Computed values

| crystal | case | method | remark | decadic logarithm of the rate coefficient in s⁻¹ for reaction out of the adsorbed state at 250 °C |
|---|---|---|---|---|
| a-HfO₂ with a surface OH coverage of 6.7 per nm² | reaction O-H* + Mo(NtBu)2(NMe2)2 → O-Mo(NtBu)(NHtBu)(NMe2)2* (Mo(NtBu)2(NMe2)2 = bis(tert-butylimido)bis(dimethylamido)molybdenum), 2.39 nm² slab cell, gas phase at 10 Pa | transition-state theory on optB88-vdW//r²SCAN+rVV10 | r2SCAN+rVV10 missed its lab check on sticking probabilities; one patch of a glass that a learned potential made; with estimated vibrations | 10.8 |